Relaxed structures from a DFT study of Ga on P's site at the P core of the 90° Shockley partial in InP (F-43m)

They can include metastable forms and reference structures, such as a clean host or a free molecule. Learned potentials proposed many of the starting structures, and made any amorphous part.

The defect in the dipole's cell (GaIn288P287, charge -1, net moment 1 μB), relaxed in r2SCAN:
576
Lattice="20.4103 -20.5032 0.021 22.9027 20.5032 -0.0398 0 0 16.707" pbc="T T T"
P 11.418 -10.674 0.021
P 21.134 -7.263 0.003
P 28.288 -7.274 0.001
In 8.953 -6.368 0.015
In 23.543 -6.399 0
In 30.688 -6.442 0.022
P 30.742 -3.886 0.011
P 37.692 -3.92 -0.005
P 8.854 -3.813 0.015
P 23.69 -3.838 -0.004
In 3.967 -2.979 0.006
In 18.926 -2.985 -0.003
P 19.36 -0.451 -0.009
In 1.119 0.426 0.003
In 8.189 0.406 0.034
P 36.873 2.929 -0.014
P 22.073 2.99 -0.01
In 17.378 3.906 -0.004
In 24.493 3.863 -0.011
P 17.442 6.449 0.004
P 24.602 6.419 -0.006
P 31.886 6.356 0.03
In 34.31 7.24 -0.006
In 19.834 7.286 -0.005
In 27.026 7.261 0
P 12.648 9.798 -0.014
P 19.842 9.836 0.002
P 27.056 9.824 -0.007
In 15.039 10.643 0.031
In 22.238 10.696 -0.01
In 29.475 10.682 0.006
P 29.442 13.246 -0.016
P 22.185 13.252 -0.016
In 17.388 14.041 -0.007
In 24.589 14.105 -0.022
P 3.544 -0.44 0.067
In 31.894 3.768 0.091
P 15 13.191 0.084
In 33.126 -3.051 0.202
In 14.544 0.597 0.197
Ga 34.016 -0.564 1.05
In 12.056 0.598 1.464
P 36.237 -0.573 1.849
P 12.753 -3.72 1.928
In 12.672 -6.3 2.029
In 25.387 0.441 1.99
In 40.858 0.443 2.042
P 11.426 3.041 2.014
In 6.758 3.899 2.031
In 13.787 3.945 2.047
In 9.069 7.288 2.029
In 23.226 17.512 2.049
P 22.857 20.058 2.047
P 17.62 -17.51 2.089
In 20.029 -16.653 2.094
P 19.912 -14.097 2.092
P 27.086 -14.057 2.066
In 15.024 -13.277 2.097
In 22.317 -13.244 2.091
P 15.035 -10.693 2.092
P 22.283 -10.687 2.088
P 29.453 -10.673 2.076
In 31.864 -9.881 2.088
In 10.217 -9.768 2.113
In 17.46 -9.828 2.094
In 24.681 -9.824 2.089
P 17.514 -7.26 2.099
P 24.713 -7.27 2.088
P 31.851 -7.342 2.093
P 10.232 -7.18 2.101
In 19.939 -6.406 2.092
In 27.112 -6.425 2.087
P 27.208 -3.871 2.08
P 5.226 -3.816 2.106
P 20.093 -3.845 2.097
In 36.556 -3.085 2.11
In 22.518 -2.968 2.079
In 29.597 -3.023 2.096
In 7.649 -2.914 2.141
In 15.278 -2.928 2.058
P 29.986 -0.493 2.06
P 15.905 -0.441 2.116
P 22.942 -0.428 2.058
In 4.792 0.432 2.131
In 18.276 0.427 2.107
P 4.395 2.978 2.071
P 18.508 2.985 2.083
P 25.713 2.989 2.063
In 35.521 3.681 2.081
In 28.176 3.812 2.072
In 20.901 3.855 2.083
P 35.51 6.296 2.067
P 21.007 6.412 2.084
P 28.248 6.384 2.08
P 13.841 6.479 2.081
In 30.685 7.23 2.125
In 16.245 7.271 2.092
In 23.408 7.28 2.083
P 16.244 9.817 2.112
P 23.438 9.839 2.081
P 30.708 9.816 2.093
In 18.636 10.669 2.09
In 25.85 10.697 2.08
P 18.585 13.219 2.089
P 25.814 13.259 2.07
In 20.97 14.092 2.074
In 28.23 14.127 2.075
P 20.839 16.645 2.056
In 34.22 -6.465 2.204
P 33.027 2.822 2.213
P 7.245 -0.375 2.253
P 34.164 -3.914 2.367
In 32.34 0.264 2.776
P 12.321 -0.42 3.853
In 37.184 0.429 4.023
In 11.645 -2.885 4.087
P 26.401 -0.443 4.148
P 39.645 -0.432 4.104
In 28.782 0.43 4.081
P 14.924 2.974 4.119
P 7.878 3.107 4.142
In 39.29 3.841 4.133
In 10.268 3.943 4.112
P 10.259 6.485 4.119
P 24.442 16.649 4.142
In 19.651 17.528 4.144
P 21.229 -17.519 4.182
In 23.628 -16.661 4.183
P 16.28 -14.101 4.18
P 23.508 -14.106 4.179
In 25.903 -13.25 4.172
In 18.698 -13.247 4.179
P 11.421 -10.687 4.192
P 18.676 -10.687 4.178
P 25.855 -10.698 4.174
In 28.252 -9.868 4.168
In 13.832 -9.772 4.17
In 21.088 -9.832 4.177
P 21.134 -7.274 4.176
P 28.248 -7.328 4.175
P 13.859 -7.186 4.15
In 30.659 -6.574 4.185
In 16.308 -6.367 4.182
In 23.538 -6.405 4.173
In 9.032 -6.239 4.192
P 30.629 -4.053 4.168
P 23.671 -3.85 4.17
P 37.716 -3.907 4.21
P 16.428 -3.803 4.19
P 9.068 -3.633 4.198
In 3.942 -2.989 4.184
In 18.894 -2.965 4.178
In 26.076 -2.989 4.166
P 3.549 -0.446 4.175
P 19.357 -0.434 4.234
In 1.145 0.434 4.153
In 14.716 0.401 4.192
In 21.786 0.436 4.175
P 29.358 2.942 4.191
P 22.088 2.987 4.165
P 36.862 2.971 4.155
In 17.312 3.834 4.162
In 24.509 3.853 4.154
P 31.883 6.335 4.233
P 17.408 6.394 4.178
P 24.618 6.418 4.163
In 34.312 7.224 4.154
In 12.655 7.296 4.167
In 19.804 7.252 4.171
In 27.04 7.277 4.162
P 12.642 9.835 4.172
P 19.828 9.808 4.174
P 27.082 9.847 4.162
In 15.046 10.64 4.2
In 22.224 10.679 4.168
In 29.505 10.729 4.17
P 15.019 13.182 4.242
P 22.176 13.235 4.161
P 29.511 13.312 4.156
In 17.398 14.049 4.188
In 24.578 14.094 4.156
In 31.872 3.741 4.294
In 8.366 0.589 4.381
In 32.912 -3.082 4.471
P 32.161 -0.635 5.244
In 10.85 0.591 5.651
P 30.08 -0.639 6.021
P 36.127 -0.491 6.138
In 40.869 0.439 6.176
P 11.434 3.04 6.175
In 20.891 3.84 6.248
In 13.824 3.861 6.222
In 28.133 3.855 6.246
P 13.836 6.418 6.236
In 9.068 7.28 6.221
In 23.405 7.266 6.249
In 25.847 10.681 6.249
P 25.805 13.241 6.241
In 20.976 14.093 6.249
In 28.219 14.105 6.237
P 20.847 16.649 6.233
In 23.233 17.521 6.233
P 22.889 20.073 6.211
P 17.608 -17.514 6.268
In 20.022 -16.659 6.27
P 19.905 -14.101 6.271
P 27.084 -14.064 6.274
In 22.312 -13.251 6.269
In 15.071 -13.225 6.268
P 15.051 -10.657 6.256
P 22.275 -10.693 6.268
P 29.451 -10.677 6.26
In 31.854 -9.869 6.286
In 10.219 -9.772 6.278
In 17.477 -9.816 6.264
In 24.674 -9.833 6.26
P 17.525 -7.256 6.257
P 24.699 -7.28 6.264
P 31.845 -7.33 6.294
P 10.232 -7.183 6.277
In 27.101 -6.457 6.266
In 19.948 -6.405 6.263
In 12.671 -6.302 6.262
P 27.167 -3.908 6.268
P 5.206 -3.845 6.261
P 20.095 -3.85 6.257
P 12.741 -3.718 6.268
In 29.558 -3.141 6.253
In 22.517 -2.978 6.261
In 36.51 -3.036 6.271
In 7.617 -2.922 6.263
In 15.246 -2.912 6.3
P 6.999 -0.433 6.314
P 22.928 -0.439 6.27
In 4.632 0.425 6.297
In 18.117 0.433 6.308
In 25.328 0.463 6.261
P 4.384 2.983 6.258
P 18.484 2.979 6.254
P 25.688 3.004 6.257
In 35.651 3.841 6.276
In 6.758 3.888 6.257
P 21.001 6.401 6.256
P 28.233 6.416 6.262
P 35.557 6.404 6.253
In 16.229 7.256 6.265
In 30.669 7.257 6.294
P 16.238 9.807 6.286
P 23.435 9.826 6.253
P 30.703 9.835 6.265
In 18.636 10.65 6.264
P 18.597 13.199 6.265
In 34.236 -6.512 6.355
P 15.656 -0.375 6.417
P 33.228 2.943 6.419
P 34.189 -3.971 6.458
In 33.842 0.466 6.837
P 10.58 -0.435 8.026
In 29.078 0.436 8.223
In 37.36 0.395 8.175
In 25.896 -13.2 8.347
P 25.873 -10.651 8.35
In 28.278 -9.818 8.346
P 13.891 -7.232 8.328
P 37.694 -3.925 8.349
P 16.479 -3.843 8.347
In 26.087 -2.961 8.349
In 11.272 -2.904 8.259
P 19.352 -0.451 8.348
P 39.755 -0.452 8.285
P 26.6 -0.431 8.278
In 21.753 0.444 8.338
P 36.882 2.932 8.349
P 7.935 2.982 8.322
P 22.069 2.991 8.344
P 29.383 2.977 8.317
P 15.003 3.109 8.334
In 39.294 3.849 8.328
In 10.295 3.895 8.275
In 17.377 3.905 8.346
In 24.488 3.866 8.342
P 10.256 6.443 8.301
P 24.599 6.422 8.347
In 34.307 7.246 8.345
In 12.657 7.252 8.324
In 19.834 7.283 8.347
P 12.649 9.794 8.336
P 27.054 9.828 8.345
In 22.24 10.692 8.343
P 22.188 13.248 8.338
P 29.442 13.248 8.335
In 17.393 14.032 8.345
In 24.592 14.103 8.332
P 24.466 16.658 8.319
In 19.642 17.495 8.323
P 21.224 -17.52 8.36
In 23.619 -16.657 8.363
P 16.279 -14.093 8.362
P 23.513 -14.097 8.358
In 18.698 -13.24 8.361
P 11.416 -10.671 8.375
P 18.673 -10.678 8.358
In 13.841 -9.803 8.352
In 21.087 -9.825 8.356
P 21.132 -7.264 8.357
P 28.304 -7.265 8.355
In 8.953 -6.368 8.367
In 16.331 -6.397 8.351
In 23.541 -6.4 8.355
In 30.706 -6.43 8.376
P 30.784 -3.867 8.364
P 8.855 -3.812 8.367
P 23.681 -3.84 8.353
In 3.973 -2.98 8.361
In 18.922 -2.985 8.353
P 3.555 -0.441 8.425
In 1.135 0.43 8.367
In 8.192 0.407 8.386
P 17.442 6.449 8.352
P 31.881 6.358 8.384
In 27.021 7.267 8.352
P 19.844 9.833 8.354
In 15.042 10.634 8.378
In 29.474 10.685 8.354
P 15.005 13.182 8.428
In 14.545 0.596 8.549
In 31.867 3.775 8.45
In 33.191 -3.078 8.62
P 33.944 -0.612 9.263
In 12.056 0.596 9.816
P 36.013 -0.628 10.111
P 12.752 -3.719 10.282
P 17.629 -17.508 10.445
In 20.037 -16.649 10.45
P 19.913 -14.094 10.447
P 27.085 -14.059 10.42
In 22.319 -13.241 10.445
P 15.034 -10.689 10.447
P 22.285 -10.684 10.442
P 29.449 -10.68 10.43
In 31.86 -9.899 10.44
In 17.46 -9.827 10.448
In 24.684 -9.821 10.442
P 31.845 -7.363 10.445
P 24.719 -7.266 10.44
In 19.939 -6.405 10.447
In 27.119 -6.42 10.438
In 12.672 -6.298 10.383
P 27.223 -3.863 10.429
In 22.513 -2.967 10.437
In 29.622 -3.037 10.445
In 15.277 -2.927 10.413
P 30.038 -0.496 10.365
P 22.929 -0.426 10.42
In 25.367 0.449 10.361
In 40.858 0.445 10.395
P 4.397 2.977 10.425
P 11.426 3.04 10.366
P 18.505 2.986 10.436
P 25.704 2.995 10.419
In 35.542 3.709 10.435
In 28.162 3.827 10.429
In 6.759 3.897 10.385
In 13.787 3.943 10.4
In 20.899 3.856 10.439
P 35.506 6.312 10.421
P 21.005 6.413 10.439
P 28.241 6.396 10.434
P 13.842 6.477 10.433
In 9.067 7.282 10.383
In 16.247 7.265 10.443
In 23.407 7.28 10.438
P 23.439 9.839 10.435
P 30.705 9.826 10.443
In 18.637 10.665 10.444
In 25.85 10.697 10.434
P 18.587 13.216 10.443
P 25.816 13.258 10.425
In 20.973 14.087 10.427
In 28.232 14.126 10.428
P 20.843 16.641 10.411
In 23.23 17.51 10.403
P 22.855 20.057 10.399
In 15.026 -13.271 10.452
In 10.216 -9.764 10.467
P 17.513 -7.259 10.453
P 10.232 -7.177 10.455
P 5.231 -3.818 10.46
P 20.09 -3.844 10.453
In 36.517 -3.142 10.457
In 7.652 -2.915 10.494
P 15.903 -0.44 10.472
In 4.803 0.432 10.487
In 18.273 0.429 10.464
In 30.675 7.245 10.474
P 16.246 9.81 10.46
In 34.226 -6.535 10.566
P 7.253 -0.376 10.607
P 33.026 2.888 10.59
P 34.165 -4.001 10.742
In 32.348 0.417 10.999
P 12.319 -0.419 12.207
In 11.645 -2.884 12.442
P 39.586 -0.438 12.411
In 28.834 0.426 12.405
In 37.096 0.411 12.37
P 21.233 -17.519 12.535
In 23.631 -16.66 12.537
P 16.275 -14.108 12.533
P 23.508 -14.106 12.533
In 25.902 -13.251 12.526
In 18.694 -13.25 12.533
P 11.421 -10.681 12.546
P 18.675 -10.689 12.531
P 25.853 -10.699 12.528
In 28.25 -9.871 12.522
In 13.833 -9.77 12.526
In 21.088 -9.832 12.53
P 21.137 -7.273 12.528
P 28.247 -7.33 12.527
P 13.859 -7.184 12.505
In 30.66 -6.59 12.538
In 16.309 -6.366 12.537
In 23.541 -6.402 12.525
In 9.033 -6.238 12.548
P 30.641 -4.07 12.514
P 16.427 -3.802 12.545
P 23.681 -3.846 12.52
In 3.944 -2.991 12.537
In 18.893 -2.964 12.534
In 26.087 -2.983 12.514
P 3.554 -0.448 12.524
P 26.443 -0.437 12.489
In 1.153 0.434 12.499
In 14.714 0.402 12.548
In 21.783 0.439 12.539
P 29.356 2.95 12.534
P 14.923 2.975 12.474
P 22.086 2.99 12.521
P 36.85 2.961 12.502
P 7.877 3.105 12.496
In 17.311 3.835 12.517
In 39.284 3.833 12.485
In 10.268 3.939 12.466
In 24.505 3.858 12.513
P 17.407 6.395 12.533
P 24.617 6.421 12.52
P 10.258 6.481 12.473
In 34.31 7.233 12.518
In 12.655 7.289 12.521
In 19.803 7.253 12.526
In 27.038 7.28 12.522
P 12.642 9.827 12.527
P 19.828 9.808 12.529
P 27.082 9.85 12.518
In 22.224 10.678 12.523
In 29.504 10.733 12.526
P 22.177 13.234 12.516
P 29.511 13.314 12.511
In 17.396 14.048 12.539
In 24.579 14.092 12.51
P 24.445 16.647 12.494
In 19.64 17.526 12.488
P 37.705 -3.904 12.559
P 9.069 -3.632 12.554
P 19.354 -0.432 12.592
P 31.874 6.365 12.582
In 15.052 10.613 12.558
P 15.03 13.148 12.603
In 8.367 0.588 12.738
In 31.853 3.786 12.677
In 32.928 -3.111 12.819
P 32.267 -0.624 13.452
In 10.85 0.59 14.008
P 30.191 -0.636 14.302
P 36.116 -0.498 14.496
In 40.854 0.435 14.489
P 11.434 3.04 14.53
P 22.88 20.073 14.54
P 17.603 -17.517 14.614
In 20.018 -16.662 14.62
P 19.903 -14.103 14.624
P 27.083 -14.067 14.628
In 22.311 -13.251 14.622
In 15.064 -13.232 14.622
P 15.051 -10.661 14.609
P 22.276 -10.692 14.621
P 29.448 -10.682 14.614
In 31.852 -9.876 14.64
In 10.219 -9.771 14.635
In 17.476 -9.818 14.618
In 24.674 -9.829 14.613
P 17.527 -7.257 14.61
P 24.703 -7.276 14.616
P 10.232 -7.182 14.632
In 19.95 -6.405 14.615
In 27.105 -6.447 14.617
In 12.671 -6.301 14.617
P 27.183 -3.895 14.612
P 5.205 -3.846 14.617
P 20.101 -3.849 14.609
P 12.741 -3.717 14.623
In 29.58 -3.127 14.586
In 22.525 -2.976 14.612
In 36.502 -3.027 14.628
In 7.616 -2.922 14.618
P 22.951 -0.438 14.618
In 25.36 0.457 14.608
P 4.384 2.982 14.612
P 18.483 2.98 14.61
P 25.691 3.002 14.609
In 20.89 3.842 14.605
In 28.136 3.848 14.602
In 35.615 3.819 14.629
In 6.757 3.886 14.611
In 13.823 3.862 14.577
P 13.836 6.418 14.593
P 21 6.403 14.612
P 28.236 6.412 14.615
P 35.553 6.391 14.605
In 9.067 7.276 14.574
In 16.23 7.253 14.624
In 23.405 7.267 14.606
P 23.435 9.827 14.609
P 30.702 9.841 14.621
In 18.633 10.654 14.618
In 25.847 10.681 14.606
P 18.593 13.203 14.619
P 25.805 13.241 14.597
In 20.973 14.095 14.601
In 28.219 14.104 14.593
P 20.841 16.651 14.578
In 23.228 17.522 14.579
P 31.84 -7.339 14.651
In 34.236 -6.535 14.704
In 15.245 -2.911 14.655
P 6.997 -0.434 14.669
In 4.63 0.424 14.651
In 18.115 0.435 14.664
P 33.197 2.924 14.742
In 30.669 7.265 14.656
P 16.239 9.802 14.651
P 34.19 -4.001 14.803
P 15.655 -0.374 14.772
In 33.787 0.415 15.261
P 10.578 -0.436 16.383
In 37.397 0.394 16.521
In 11.271 -2.904 16.614
P 26.648 -0.434 16.616
P 39.796 -0.448 16.613
In 29.154 0.429 16.564
In 10.295 3.896 16.63
P 21.218 -17.522 16.711
In 23.614 -16.66 16.716
P 16.28 -14.094 16.714
P 23.51 -14.101 16.711
In 18.697 -13.241 16.714
In 25.893 -13.205 16.7
P 18.673 -10.678 16.711
P 25.868 -10.657 16.703
In 13.842 -9.804 16.705
In 21.087 -9.824 16.71
In 28.272 -9.825 16.699
P 13.893 -7.233 16.681
In 16.332 -6.397 16.703
P 16.482 -3.843 16.699
In 26.098 -2.958 16.697
In 21.764 0.441 16.684
P 7.935 2.982 16.677
P 29.402 2.974 16.663
P 15.003 3.109 16.689
In 39.278 3.846 16.677
P 10.256 6.444 16.655
In 12.657 7.255 16.68
P 24.459 16.661 16.669
In 19.64 17.502 16.67
